With r2SCAN meta-GGA, we obtain for the W–S complex (WHf–SO) in monoclinic HfO2 (charge +2, on the O site with 3 Hf at 2.04 to 2.14 Å) a q_Bader(Hf) for one atom 3.3 Å from the defect center of 2.66 e, a mean QTAIM charge q(O) of 3 atoms 3.4 Å from the centre of the defect of -1.35 e, a q_Bader(Hf) for one atom 3.4 Å from the defect center of 2.57 e, a mean QTAIM charge q(O) of 2 atoms 3.8 Å from the centre of the defect of -1.29 e and a q_Bader(Hf) for one atom 4.3 Å from the defect center of 2.67 e.